At the rSCAN level, ordered K2AgAs0.5P0.5 in Amm2 (remark: doubtful: it includes the strain energy of another functional's geometry) shows an energy of mixing from K2AgAs and K2AgP in the Cmcm structure of 0.801 meV/atom.